Computed values

crystal, symmetry, case, theory, remark, magnetic moment [μ_B/atom]
FePb4 intermetallic, "P4/mcc, no. 124", -, MS1, -, 0.51
YPtMn intermetallic, "Pmma, no. 51", -, DFT-LDA, not the ground state, 0.35
SrCaIrGaO6, "Cm, no. 8", under uniaxial strain of +2% in the [001] direction, DFT (PBEsol), -, 0.17
dysprosium copper boride (DyCu3B2), "P6/mmm, no. 191", -, PBEsol+U, -, 0.90